DFT results

Mg2Pb2SnS5 in R3m by r²SCAN -> cell parameter a 3.966 angstrom, c lattice constant 49.85 angstrom
Rb2KNbO4 in I-42m, neutral K monovacancy, 40-atom cell, from the pure elements by GGA-PBEsol -> defect formation energy 3.80 eV
LuAgTe2 in P-421m, (001) surface, 9.2 Å film by r²SCAN -> theoretical band gap 2.10 eV
Ir2Ni8Zn in C2/m by r2SCAN+rVV10 -> DOS within ~0.4 eV of EF 1.437 states/eV per atom
LaAlGe in P-6m2, neutral La monovacancy, 24-atom cell, from the pure elements by rev-vdW-DF2 -> defect formation energy 3.67 eV
Tl2PtCl4Br2 in I4/mmm, (101) surface, 17.1 Å film by HISS -> EA 4.71 eV
NdPtIn in P-62m by HSEsol -> theoretical band gap 0.00 eV
Mg4In3Ga2, (110) thin film, about 8 Å thick (on the ordered crystal's own axes), with Al for the outermost In by HSE -> theoretical band gap 0.00 eV